DFT results

Sn substituting for Pd in SrZrPdTe3 (P21/m) (1 in 4) was studied in HSE06, where its theoretical gap between the highest occupied and lowest unoccupied levels equals 0.000 eV.
cubic antiperovskite Ca3GeO (Pm-3m) was studied in LDA, where its theoretical gap between the highest occupied and lowest unoccupied levels equals 0.000 eV.
The point defect v_{Mn}^× in MnCr2Se4 (P-1) (28-atom cell) was studied in LDA (remark: doubtful: the moment doesn't fit the electron count, so bands are partly filled on this k-mesh), where its theoretical gap between the highest occupied and lowest unoccupied levels equals 0.000 eV.
The point defect O_{Cl} in Cs2SeF4Cl2 (I4/m) (1 in 8) was studied in PBE0, where its theoretical gap between the highest occupied and lowest unoccupied levels equals 2.481 eV, its M_tot per cell equals 1 Bohr magnetons and its largest single-site spin moment (m_max) equals 0.312 Bohr magnetons.
Within PBEsol, a neutral P vacancy (site 3 of 4) in TaNb5As2P4 (P1) (48-atom cell) is found to have a theoretical gap between the highest occupied and lowest unoccupied levels of 0.000 eV.
C substituting for Zn in wurtzite ZnS (P63mc) (1 in 24) was studied in revM06, where its theoretical gap between the highest occupied and lowest unoccupied levels equals 2.888 eV.
Within r2SCAN, the point defect Pb_{Sb} in Cu4InSb (F-43m) (1 in 4) is found to have a theoretical gap between the highest occupied and lowest unoccupied levels of 0.000 eV.
Within SG4, the point defect Bi_{Pb} (next to 5 S and 1 Se) in Pb4S3Se (Cmmm) (1 in 16) is found to have a theoretical gap between the highest occupied and lowest unoccupied levels of 0.000 eV.
Within BEEF-vdW, the point defect Si_{Tl} in KTlTe5 (Cm) (1 in 4) is found to have a theoretical gap between the highest occupied and lowest unoccupied levels of 0.000 eV.
Within HSE06, the point defect v_{Ga}^× (site 3 of 7) in Ga7NP2As4 (P1) (28-atom cell) is found to have a theoretical gap between the highest occupied and lowest unoccupied levels of 0.000 eV.
Within rVV10, the point defect Cl_{Br}^× (site 2 of 3) in OsClBr3 (Cc) (30-atom cell) is found to have a theoretical gap between the highest occupied and lowest unoccupied levels of 0.000 eV.
Cd2Hg4STe5 (P3m1) was studied in PBEsol, where its theoretical gap between the highest occupied and lowest unoccupied levels equals 0.000 eV.
Within r2SCAN, Ni substituting for Ir in Ir3In7 (Im-3m) (1 in 12) is found to have a theoretical gap between the highest occupied and lowest unoccupied levels of 0.000 eV.
Within RS-DDH, the point defect Fe_{Sn} in Ca6SnO8 (Fm-3m) (1 in 4) is found to have a theoretical gap between the highest occupied and lowest unoccupied levels of 3.845 eV, a M_tot per cell of 2 Bohr magnetons and a largest single-site spin moment (m_max) of 2.193 Bohr magnetons.
The point defect Bi_{Zn} in KZnB3O6 (P-1) (1 in 4) was studied in GW (G0W0 from r2SCAN), where its theoretical gap between the highest occupied and lowest unoccupied levels equals 3.496 eV.
The point defect v_{Sb}^× (site 2 of 5) in In6AsSb5 (C2) (36-atom cell) was studied in HSE06, where its theoretical gap between the highest occupied and lowest unoccupied levels equals 0.000 eV.
Within r2SCAN, Ru8Al15Sb (C2) (remark: doubtful: the moment doesn't fit the electron count, so bands are partly filled on this k-mesh) is found to have a theoretical gap between the highest occupied and lowest unoccupied levels of 0.000 eV and a theoretical largest energy gap near the Fermi level of 0.219 eV.
The point defect Sb_{Hg} in cinnabar-type mercury monoxide (1 in 12) was studied in LDA, where its theoretical gap between the highest occupied and lowest unoccupied levels equals 0.000 eV and its theoretical largest energy gap near the Fermi level equals 0.326 eV. In experiments on undoped HgO (montroydite, Pnma), the band gap is 1.9 eV.
Within HSE06, the point defect Va_{O}^× in MgLa2VO6 (R-3) (30-atom cell) (remark: doubtful: the step to a band edge, which was taken from another method's bands, may not hold here) is found to have a theoretical gap between the highest occupied and lowest unoccupied levels of 0.000 eV.
The point defect Zn_{In} (site 2 of 3) in Ag3CuIn4Te8 (P-4) (1 in 8) was studied in PBEsol, where its theoretical gap between the highest occupied and lowest unoccupied levels equals 0.000 eV.
Within PBEsol, the point defect In_{Cd} in CdHg3S4 (I-42m) (1 in 4) is found to have a theoretical gap between the highest occupied and lowest unoccupied levels of 0.000 eV.
The point defect Te_{I} (site 2 of 3) in Zr2I5Cl (Amm2) (5% Te) was studied in LDA, where its theoretical gap between the highest occupied and lowest unoccupied levels equals 0.000 eV.
The point defect Se_{As} (next to 4 In) in In4Ga3As3Sb4 (P1) (1 in 6) was studied in r2SCAN, where its theoretical gap between the highest occupied and lowest unoccupied levels equals 0.000 eV.
The point defect Ge_{In} (site 4 of 6) in In6AlSb7 (Cm) (1 in 18) was studied in r2SCAN, where its theoretical gap between the highest occupied and lowest unoccupied levels equals 0.000 eV.